Calculated properties

[r2SCAN+SOC] Mg5Pt6Al (Immm, orthorhombic), (001) face, 6.2 Å thin film: calculated band gap Eg = 0.00 eV